First-principles data

cubic MgZnCo4S8 (No. 216), neutral interstitial Cu atom, 28-atom cell by mBEEF (remark: doubtful: the moment doesn't fit the electron count, so bands are partly filled on this k-mesh) => total spin magnetic moment of the cell 0.665 Bohr magnetons, maximum local spin moment 0.290 Bohr magnetons
tetragonal BeSe (No. 129), neutral interstitial H atom, 64-atom cell, Se-rich by r2SCAN+D3(BJ) => E_f 2.34 eV
monoclinic Hf3NbTi2C6 (No. 12), neutral Ti vacancy, 24-atom cell by r2SCAN => mean density of states in a window of roughly ±0.4 eV centred on EF 0.294 states/eV per atom
tetragonal Ta3Ge2 (No. 127), (1 0 0) surface plane, 13.6 Å film by PET-MAD-S 1.6 (machine-learned potential) => surface energy γ 2.32 J m⁻²
monoclinic Zr2S3 (No. 12) by BEEF-vdW (remark: doubtful: it includes the strain energy of another functional's geometry) => formation energy from the elements -1.68 eV atom⁻¹
BeGePAs (I212121), Bi substituting for P, 1 in 16 by r2SCAN+D3(BJ)-ATM => calculated largest gap near EF 0.868 eV, calculated energy gap between occupied and unoccupied states 0.868 eV
hexagonal Mg3Zr4 (No. 176), neutral Mg vacancy, 28-atom cell by SG4 => mean density of states in a window of roughly ±0.4 eV centred on EF 0.957 states/eV per atom
B2 RhAl (No. 221) by sX-LDA => mean density of states in a window of roughly ±0.4 eV centred on EF 0.248 states/eV per atom